gas-phase ligand-exchange reaction ReCl5 + SiH2Cl2 → ReHCl4 + SiHCl3 / PBE0-D3(BJ)//ωB97X-D3(BJ) (remark: not checked against measurements; strong spin-orbit coupling is left out) / activation enthalpy at 298 K (from separated reactants, triplet path): 47.9 kJ/mol
bare m-HfO2(-111) surface, surface Hf atom (bonded to 6 O, and to O of the adsorbate; 0.9 Å below the adsorbate-free surface's top heavy atom; one of 2 alike) beside intact adsorbed CoCp(CO)2, at a coverage of 0.76/nm² / HSE06 ΔSCF on r2SCAN+rVV10 geometries (remark: its lab check passed, but had no case like this; its calibration, in a metal, may not carry over; less sure, as electrons probably drifted into a level that the hole pulls down; less sure for a transition metal in a compound) / core-level Hf 4f7/2 binding energy (from the vacuum level of the adsorbate-free surface, calibrated to one measured line): 21.61 eV